DFT results

r2SCAN gives Li2Fe3N3 (P1) a density of 4.64 g/cm³, an energy above competing phases of 97 meV/atom and a cohesive energy of 4.19 eV/atom.
r2SCAN gives hexagonal LiNi (P-6m2) an energy of formation of 0.04 eV/atom.
r2SCAN gives trigonal Al4C2Ge (P3) a density of 3.44 g/cm³, an energy above competing phases of 100 meV/atom, a cohesive energy of 4.83 eV/atom and a states at Fermi level of 0.09 per eV per atom.
r2SCAN gives tetragonal Al16Co2Fe2MgNb3 (P4/mmm) a density of 4.55 g/cm³, an energy above competing phases of 77 meV/atom, a cohesive energy of 4.38 eV/atom and a states at Fermi level of 0.23 per eV per atom.
r2SCAN gives the (110) face of tetragonal In2SnTe (I-42d) a surface energy of 0.38 J/m2.
r2SCAN gives the (100) face of tetragonal AuI (P4_2/ncm) a surface energy of 0.13 J/m2.
r2SCAN gives orthorhombic AuFeNi2 (Cmcm) (remark: the magnetic order is undecided) a net moment of 1.12 μB/atom.
r²SCAN+rVV10 gives InSn3Sb (Cm) a bulk modulus of 56 GPa.
r²SCAN+U predicts that Mg2MnVO4 (P2/m) has a gain of a spin spiral over the lowest collinear order of 6.0 meV per magnetic atom, a twist of the spin spiral of 457 ° per nm, a period of the spin spiral of 8 Å and an angle from collinear of the spiral's nearest spins that turn of 69 °.
r²SCAN+rVV10 gives trigonal CuMo2PtS6 (P312) a volume of 17.8 Å³/atom.
r²SCAN+U predicts that monoclinic InO8V3 (C2/c) has an energy of formation of -2.32 eV/atom.
r²SCAN+D4 predicts that hexagonal BiCdGaSe (P6_3mc) has a net moment of 0.00 μB/atom.
GW (G0W0@r²SCAN) predicts that monoclinic SSeZr (P2_1/m) (start: r²SCAN) has a computed band gap of 1.56 eV. When SSeZr (P-3m1) is measured, the band gap is 1.46 eV (single crystal, n-type, approximate).
r2SCAN predicts that TiO2 (I-42d) has an electronic permittivity by r2SCAN of 4.03. When TiO2 (rutile, P42/mnm) is measured, the electronic permittivity is 7.37 (weighted mean over directions).
r2SCAN predicts that monoclinic InO5RhTi (P2_1/c) has a density of 6.39 g/cm³, an energy above competing phases of 32 meV/atom and a cohesive energy of 5.41 eV/atom.
r2SCAN predicts that MnRuIrSi (F-43m) has a volume of 13.1 Å³/atom.
r2SCAN predicts that triclinic Al22GdO34 (P-1) has a volume of 10.7 Å³/atom.
r²SCAN+rVV10 gives In4As2Se3 (P3m1) a density of 5.67 g/cm³, an energy above competing phases of 22 meV/atom and a cohesive energy of 3.27 eV/atom.
r²SCAN+U predicts that tetragonal CaCu3O4 (P4/mmm) has a largest atomic moment of 0.68 μB, a magnetisation of 0.00 T and a lead of parallel spins over the best other order of -117.4 meV per magnetic atom.
r2SCAN predicts that ThCr2Si2-type BaRh2As2 (I4/mmm) has a density of 7.65 g/cm³, an energy above competing phases of -102 meV/atom, a cohesive energy of 4.67 eV/atom and a states at Fermi level of 0.65 per eV per atom.
HSE06+D3 gives Cu2CoSe3 (Cc) (remark: the magnetic order is undecided) a net moment of 0.18 μB/atom.
r2SCAN gives monoclinic GaMn2N6YZr2 (Cm) a bulk modulus of 164 GPa.
HSE06 predicts that cubic Gd3O12Sc5 (Ia-3d) has a computed band gap of 5.54 eV.
r2SCAN predicts that Cs2IF (R-3m) has an energy of formation of -2.24 eV/atom.